wurtzite GaN co-doped with Mg (4.17% of cation sites) and Si (4.17% of cation sites), stress-free, one quasi-random Ga44Mg2Si2N48 cell | HSE06 (remark: not checked against measurements) | low-frequency dielectric constant for E ⊥ c, clamped cell: 9.25 | clamped static relative permittivity along the c axis: 10.24
NH2NH on Cp-precovered Ru(0001) (1.3 Cp/nm²), 1.59 nm² cell | rev-vdW-DF2 (remark: this method missed its lab check on clean surfaces; the clean surface's cell may differ in width) | shift in adsorption energy vs. the clean surface (positive if weaker): 0.24 eV
zinc-blende AlAs, O at an interstitial site, in the lowest form on its migration path | PBEsol (remark: a rival form or path lies close; not checked against measurements) | P_min (q = 0), lowest principal value of the elastic dipole tensor Pij (P > 0 for expansion): 2.2 eV | intermediate eigenvalue of the elastic dipole tensor in charge state 0 (positive for lattice expansion): 2.6 eV | highest principal component of the elastic dipole tensor, P_max (charge state 0, positive for expansion of the host): 11.4 eV
non-crystalline SiO2 carrying 4.1 Si-CH3 terminations per nm² of surface, C atom (in C7H6O; bonded to 3 C) of reacted benzaldehyde (turned into C8H9O (with CH3 from the slab, on Si)), coverage 0.69 per nm² | r2SCAN ΔSCF on r2SCAN+rVV10 geometries (remark: its lab check passed, but had no case like this; one small patch, and a learned potential made the glass; other products may be lower) | carbon 1s ionisation energy referred to the adsorbate-free surface's vacuum level after calibration against a single measured line: 289.19 eV
the gas-phase protolysis MoH2Cp2 + N2H4 → MoH(NH2NH)Cp2 + H2 | ωB97X-D3(BJ) | entropy of the singlet transition state for step 1 of 2 relative to the separated reactants at 298 K and 1 bar: -168.0 J/(mol K) | zero-point energy contribution to the transition-state enthalpy relative to the separated reactants (singlet pathway, step 1 of 2): -2.5 kJ/mol
the reaction CH3CH* → CH3C* + H* on Si-terminated tetragonal MoSi2(112) | rev-vdW-DF2 (remark: this method missed its lab check) | activation energy (Ea) relative to the adsorbed reactant state: 0.74 eV
gaseous VBr, name: vanadium monobromide | ωB97M-V//ωB97X-D3(BJ) (remark: a ground state's spin is unsure) | proportion of V 4s character in the extra electron's orbital in the optimised anion structure: 78 % | excess-electron MO fraction outside the free atoms' occupied AO shells (optimized anion): 14 % | RMS radius of the excess-electron orbital in the relaxed anion: 2.5 Å
[GeF4]²⁻ dianion in the aqueous phase, seesaw, singlet | ωB97M-V/SMD//B3LYP-D4 with no outer waters | Ge charge in Knizia's intrinsic atomic orbital scheme: 0.88 e | mean IAO partial charge on the F ligands: -0.72 e
perovskite BaTiO3 with 1 Sn for Ti in 8 formula units, stress-free, space group R3m, pseudocubic axes a ≤ b ≤ c, single domain at 0 K and fixed strain | PBEsol (remark: the same calculation in r2SCAN+rVV10 missed its lab check; the cell is polar, so this may be a frozen ferroelectric's response) | orientationally averaged static dielectric constant: 44.0 | static dielectric constant along a: 44.0 | static dielectric tensor component εbb: 44.0 | c-axis static dielectric constant: 44.0
isolated neutral K–Te atom pair, lowest electronic state found, relative to the separate atoms | scalar-relativistic PBE0 (remark: not checked against measurements) | interaction energy ΔE_int at 1.2 Å: 84.02 eV | interaction energy ΔE_int at 1.3 Å: 57.47 eV | interaction energy ΔE_int at 1.4 Å: 39.30 eV | interaction energy ΔE_int at 1.5 Å: 27.08 eV | interaction energy ΔE_int at 1.6 Å: 18.83 eV | interaction energy ΔE_int at 1.8 Å: 9.022 eV
O-site vacancy in amorphous quaternary In–Ga–Zn–O, In:Ga:Zn = 3:1:2, 168-atom sample no. 4 | r2SCAN + transition-state theory (remark: a learned potential made the glass; not checked against measurements; corrected for the glass's own relaxation) | activation energy of diffusion for the defect in the +2 charge state, 100–400 °C: 1.56 eV | log10 of the pre-exponential factor of the diffusion coefficient in cm²/s, q = +2, from 100 to 400 °C: -0.3
amorphous Ga-Zn oxide (Ga:Zn = 1:1), 10 non-hydroxyl O atoms (those within 4 Å of the defect) at interstitial H (charge +1; as a hydroxyl; nearest metals Ga at 2.4 Å, Ga at 2.5 Å, Ga at 2.5 Å, Zn at 2.6 Å and Zn at 2.7 Å) | r2SCAN (remark: not checked against measurements; a learned potential made the glass; without the cell's charged background, about 0.2 eV higher per unit of positive charge) | mean initial-state ΔEB(O 1s) relative to the same atoms with no defect: 0.25 eV
wurtzite ZnO in P6_3mc, #186, Mn atom occupying a Zn lattice site, net spin 3 μB at charge +2 and 4 μB at charge +1 | DD-r2SCAN + one-dimensional multiphonon theory with HSE06 coupling (remark: the carrier changes its orbital on the way; such values missed their lab check badly, and real capture can be far faster) | σp (direct multiphonon, 300 K, q = +1): 5.5e-19 cm²
interstitial Al atom in borosilicate glass with a B:Si ratio of 4:15, charge +1, mean over cells | RPA on r2SCAN's orbitals (remark: not checked against measurements; the glass is a bond-switching model; from 1 of 2 cells) | ΔEm relative to r2SCAN for migration 10 Å from the lowest site: 0.10 eV
Si–N bond cleavage by HF together with H3O⁺ in the silicon nitride cluster model Si(OH)3-NHSiF3 in aqueous solution, 3 further explicit waters, etchant at 1 mol/L, its parts already together, associative path | PBE0-D3(BJ)/SMD//B3LYP-D4 (remark: this method missed its lab check) | ΔG of the reactant complex vs. separated reactants (25 °C): 22.2 kJ/mol | Gibbs free energy of the first transition state (Si-F bond formation and H transfer) relative to the separated reactants at 25 °C: 56.5 kJ/mol | ΔG for forming the first intermediate, an adduct, from the separate reactants at 25 °C: 34.1 kJ/mol | relative free energy at 25 °C of the adduct formed as the second intermediate, with the sum of the isolated reactants set to zero: 10.5 kJ/mol | Gibbs free energy change at 25 °C from the isolated reactants to the third transition state (transfer of hydrogen): 39.9 kJ/mol | ΔG(INT3, adduct) vs. separated reactants at 25 °C: 20.4 kJ/mol
NbF adsorbed on Si-terminated NbSi2(10-12) | rev-vdW-DF2 (remark: this method missed its lab check) | reaction energy of formation from solid niobium, gaseous HF and gaseous H2: -1.82 eV